{"formula": "L12 Fe3Ni", "case": "(111) slab, film 4.0 angstroms in thickness", "xc": "GGA-PBEsol", "density of states within about 0.2 eV of the Fermi energy [states/eV per atom]": 1.104}
{"formula": "B4TaZn", "sg": "Pmmm", "case": "C(B) (site 2 of 2), C doping level: 6.25%", "xc": "GGA-PBE", "a [Å]": 3.039, "b [Å]": 3.418, "cell length c [Å]": 5.278, "avg. dopant–NN distance (3 neighbors) [Å]": 1.653, "relative change in volume per atom [%]": -0.093}
{"formula": "AsGa2P", "sg": "P3m1", "case": "neutral V(As), 36 atoms per supercell", "xc": "GGA-PBEsol", "remark": "doubtful", "M_tot per cell [Bohr magnetons]": 0.240, "largest on-site spin moment [Bohr magnetons]": 0.020}
{"formula": "hafnium titanate (HfTiO4)", "sg": "C2/m", "case": "(100) slab, film 10.0 angstroms in thickness", "xc": "GGA-PBEsol", "calculated E_g (direct) [eV]": 2.183}